DFT results

crystal, space group, system, theory, remark, energy relative to the Pmmm phase [meV/atom]
CsPbI2Br, Pmmm, started as P21/m, SCAN, doubtful: it includes the strain energy of another functional's geometry, -0.04